DFT results

Calculations on the fourth transition state in the aqueous cleavage of the Si-O bond of Si(OSiH3)F2-OSiH3 (a cluster model of SiO2) by HF2⁻ (6 further explicit waters, etchant at 1 mol/L, associative path; at this point: Si-O breaks) with ωB97M-V/SMD//B3LYP-D4 yield a WBI of the Si–O bond to the leaving group of 0.07, an IAO atomic charge at the Si centre of 2.02 e and an IAO charge on the leaving O of -0.88 e.

With r2SCAN on HSE06 geometries, we obtain for a nitrogen–nitrogen defect pair (N_O–N_O) in monoclinic InGaZnO4 (P2/m, #10) (row-ordered Ga/Zn, charge state -1, S = 1/2, at the O site (2 Ga + 2 Zn, average distance 2.03 Å) and the O site (2 Ga + 2 Zn, average distance 2.03 Å), approximately C1 symmetry) a total gallium spin population of -0.02 electrons, a total indium spin population of 0.00 electrons, a total nitrogen spin population of 0.82 electrons, a total oxygen spin population of 0.17 electrons and a total zinc spin population of 0.03 electrons.

Calculations on an ordered monolayer of the sulfonic acid C4H10O3S (R-SO3H → RSO3* + H*, R = butyl, H* on a surface anion) on bare β-Ga2O3(010) (packing density 2.91 molecules/nm², 2 per supercell) with rev-vdW-DF2 (remark: not checked against measurements; the uncoated surface has a lower, rebuilt form) yield a reaction energy per molecule relative to the uncoated surface and gas-phase molecules (negative = favorable) of -3.18 eV and a reaction energy per unit area relative to the uncoated surface and gas-phase molecules (negative = favorable) of -9.2 eV/nm².

Calculations on the reaction Ru(cod)(CO)3* → Ru(cyclo[CCH2CH2CHCHCH2CH2CH])(CO)3* + H* on Ru(0001) precovered with 7.5 CO per nm² (1.59 nm² cell, cod: 1,5-cyclooctadiene) with harmonic transition-state theory on RPBE//rev-vdW-DF2 (remark: may be too fast, as any rise to the separated fragments isn't counted) yield a log10 of the reactive sticking probability at 300 °C, assuming no blocking by the layer of -23.2.